[RPBE] 2H-MoS2 (P63/mmc), N on S's site next to Nb on Mo's site, 2H polytype, at the measured lattice, charge -1, Cs symmetry: mean separation of the defect's nitrogen atom from 2 neighbouring molybdenum atoms = 2.013 Å